With r²SCAN, we obtain for interstitial S at the 90° Shockley partial in Si [Fd-3m] (Burgers vector 1/6⟨112⟩, line along ⟨110⟩, glide plane (111), core structure: glide set, with the double-period reconstruction, one defect per 15.4 Å of line) (remark: this method missed its lab check) an Eb to the dislocation (Eb > 0 attractive), EF − E_VBM = 0.07 eV of 1.89 eV and an Eb to the dislocation (Eb > 0 attractive), EF − E_VBM = 0.59 eV of 1.89 eV.